crystal	space group	system	functional	result
antiperovskite Na3OCl	-	+1.5% biaxial strain in the (001) plane	DFT (PBEsol)	wavenumber of the lowest-lying optical phonon at the Brillouin zone centre (negative if imaginary) 61.67 cm-1
wurtzite magnesium sulphide	P63mc	-	DFT (PBEsol)	wavenumber of the lowest-lying optical phonon at the Brillouin zone centre (negative if imaginary) 84.62 cm-1; average lattice thermal conductivity at room temperature 29.75 W/mK; lattice thermal conductivity κ_⊥ (normal to c) at room temperature 29.50 W/mK; c-axis κ_lat at room temperature 30.26 W/mK; directionally averaged lattice thermal conductivity at room temperature without isotope scattering 31.08 W/mK